First-principles data

Q: What does DFT (r2SCAN) give for hcp Cd?
A: The DOS within ~0.2 eV of E_F is 0.222 states/eV per atom, the mean magnitude of the group velocity on the Fermi surface is 13.96 10⁵ m/s, the Drude ħω_p (rms average over x, y and z) is 7.913 eV, the ħω_p,ab is 7.683 eV, the c-axis unscreened plasma energy is 8.354 eV and the ⟨ρλ⟩ (orientational average) is 12.57 10⁻¹⁶ Ω m².